Task: estimate the LDA on r2SCAN+rVV10 geometries result for V_O at the 180° (010) domain wall in orthorhombic Pca2_1 HfO2 (with the tetragonal pattern kept and the polar layers in register, at -1% biaxial strain across the polar axis, charge 0, defect at (0.25, 0.25, 0.25) of the non-polar parent's cell, 4-fold O site, one defect per 53 Å² of wall, wall moving with oxygen staying in its cation tetrahedron) (remark: not checked against measurements).
Answer: highest overall climb for the wall to pass the defect (easier direction) 0.214 eV and highest overall climb for the wall to pass the defect (harder direction) 0.214 eV